Computed values

DFT-r2SCAN predicts that the Σ5 (310) symmetric tilt grain boundary about the [001] axis in L12 Al3Sc, with P substituting for Sc (1.89 solute atoms per nm²) has a shortest P–Al interatomic distance of 2.37 angstrom, a shortest P–Sc interatomic distance of 2.62 angstrom and an increase in normal expansion over the pure, solute-free grain boundary of 0.06 angstrom.
DFT-r2SCAN gives the (101) symmetric tilt grain boundary about the [010] axis in θ-CuAl2, with P replacing Cu (1.08 solute atoms per nm²) (remark: a lower structure of the clean boundary exists; the solute's site lies off the boundary plane) a shortest P–Al interatomic distance of 2.34 angstrom, a shortest P–Cu interatomic distance of 2.62 angstrom and an increase in normal expansion over the pure, solute-free grain boundary of 0.13 angstrom.